{"formula": "Hf₈Ir₂AgAu", "sg": "I4/mmm", "xc": "r2SCAN+SOC", "density of states N(E) averaged over approximately E_F ± 0.4 eV [states/eV per atom]": 0.541}
{"formula": "Lu₂SbTe", "sg": "C2/m", "xc": "r2SCAN", "density of states N(E) averaged over approximately E_F ± 0.4 eV [states/eV per atom]": 0.370, "highest zone-center phonon frequency of the computed cell [cm^-1]": 163.0}
{"formula": "AgSO₄", "sg": "P-1", "xc": "revTPSS", "density of states N(E) averaged over approximately E_F ± 0.4 eV [states/eV per atom]": 0.317}
{"formula": "ε-Ti₂N", "xc": "SG4", "density of states N(E) averaged over approximately E_F ± 0.4 eV [states/eV per atom]": 0.502}
{"formula": "TiMn₇Ge₄", "sg": "C2/m", "xc": "LDA", "density of states N(E) averaged over approximately E_F ± 0.4 eV [states/eV per atom]": 0.935, "near-E_F spin polarization [%]": -5.56, "maximum site-projected spin moment [μ_B]": 2.200}
{"formula": "NbVF6", "sg": "I4/mmm", "xc": "AM05", "density of states N(E) averaged over approximately E_F ± 0.4 eV [states/eV per atom]": 0.529, "maximum site-projected spin moment [μ_B]": 2.269}
{"formula": "Hf₂Ta₃WC₆", "sg": "P-3m1", "xc": "MS1", "density of states N(E) averaged over approximately E_F ± 0.4 eV [states/eV per atom]": 0.291}
{"formula": "Ti₂CuAg₃", "sg": "P-6m2", "xc": "HISS", "density of states N(E) averaged over approximately E_F ± 0.4 eV [states/eV per atom]": 0.569, "highest zone-center phonon frequency of the computed cell [cm^-1]": 237.2, "mixing energy relative to TiCu₂ and TiAg₂ in the P6/mmm structure [meV atom⁻¹]": 29.21}
{"formula": "V₄GeTe₈", "sg": "F-43m", "xc": "PBEsol", "density of states N(E) averaged over approximately E_F ± 0.4 eV [states/eV per atom]": 0.555, "near-E_F spin polarization [%]": -26.59, "Voigt–Reuss–Hill shear modulus [GPa]": 34.76, "Hill-averaged Young's modulus [GPa]": 86.73, "elastic tensor component C11 [GPa]": 100.1, "elastic tensor component C12 [GPa]": 35.86}
{"formula": "ordered In₁.₅Al₂.₅P₃Bi", "sg": "R3m", "xc": "PBEsol", "density of states N(E) averaged over approximately E_F ± 0.4 eV [states/eV per atom]": 0.165}
{"formula": "Ag₁₀InSn", "sg": "C2/m", "xc": "vdW-DF3-opt2", "density of states N(E) averaged over approximately E_F ± 0.4 eV [states/eV per atom]": 0.277}
{"formula": "MgGe2", "sg": "R-3m", "xc": "HSE06", "density of states N(E) averaged over approximately E_F ± 0.4 eV [states/eV per atom]": 0.222}